Calculated properties

HSE06 on r²SCAN geometries predicts that amorphous TiO$_2$ with one added Ag atom (midgap Fermi level) (remark: not checked against measurements; a learned potential made the glass) has an energetically favoured charge state of 1 e.
DD-PBE0 on r²SCAN geometries predicts that interstitial Au in a-SiCN:H with 39 at.% H (midgap Fermi level) (remark: not checked against measurements; the glass is a bond-switching model; no lower charge was tried) has an energetically favoured charge state of -1 e.
HSE06 on r²SCAN geometries gives interstitial hydrogen at the 30° Shockley partial with an phosphorus core in InP (F$\bar{4}$3m, No. 216) (Burgers vector 1/6⟨112⟩, line along ⟨110⟩, glide plane (111), core structure: glide set, with its core atoms paired along the line, one defect per 16.7 Å of line) (remark: not checked against measurements) a stable q (core site, E$_F$ − E$_V$ = E$_g$/2) of -1 e, a most stable charge state in the bulk with the Fermi level at mid-gap of 1 e and a charge transition level ε(+1/-1) in the bulk, relative to the VBM of 1.33 eV.
HSE06 on r²SCAN geometries predicts that substitutional Sc on the Si site at the C core of the basal 30° Shockley partial dislocation in SiC (P6$_3$mc, No. 186) (4H polytype, Burgers vector 1/3⟨1-100⟩, line along ⟨11-20⟩, glide plane (0001), core structure: glide set, with its core atoms paired along the line, one defect per 12.3 Å of line) (remark: not checked against measurements) has a stable q (core site, E$_F$ − E$_V$ = E$_g$/2) of -1 e, a most stable charge state in the bulk with the Fermi level at mid-gap of -1 e, a charge transition level ε(0/-1) at the dislocation core, relative to the bulk VBM of 1.15 eV and a charge transition level ε(0/-1) in the bulk, relative to the VBM of 0.38 eV.